Q: What does DFT-r2SCAN give for KErO2 [R-3m, No. 166]?
A: The electronic permittivity is 3.34, the ionic permittivity is 9.76, the refractive index is 1.83, the birefringence is 0.131, the reflectance below the gap is 0.086 and the electronic polarisability is 6.51 Å³ per formula unit.